Simulation summary

With PET-MAD, on structures that it relaxed and DFT didn't, we obtain for the (001) surface of monoclinic Zr₂Nb₂C₃ [C2/m, #12] (remark: on (001), next to Nb and Zr) a co-adsorption energy of neighbouring H₂O fragments from a machine-learning interatomic potential at its own optimised geometries of -3.99 eV.

Calculations on the (031) surface of CuAl7Ti8N16 [P-1] with r2SCAN yield a surface energy σ of 1.39 J m-2.

With r2SCAN, we obtain for orthorhombic gallium antimonate [Cmmm, #65] a bulk elastic modulus of 210 GPa.

With r2SCAN+rVV10, we obtain for the (101) surface of tetragonal Al₂CTe [I-42d, #122] an ionization potential (IP) of 4.69 eV.

With r2SCAN, we obtain for the (112) surface of La2IrO6 [P212121] a surface energy σ of 0.90 J m-2.

Calculations on SrLaCuSe3 [Pnma] with HSE06 yield a theoretical bandgap of 1.96 eV.

With r2SCAN, we obtain for PrMg8Zn4 [I4/mmm] a bulk elastic modulus of 52 GPa.

Calculations on tetragonal Nb₅P₄ [I4/m, #87] with r2SCAN yield a formation energy from the elements of -0.87 eV/atom.